Calculated properties

GGA-PBEsol predicts that interstitial Nb at the 1/2⟨111⟩ screw dislocation in Nb (Im-3m) (Burgers vector 1/2⟨111⟩, line along ⟨111⟩, one defect per 8.5 Å of line) has a distance of the lowest-energy site from the dislocation core centre of 1.3 Å and a percentage excess in Voronoi volume at its preferred site in the pristine core of 2.2 %.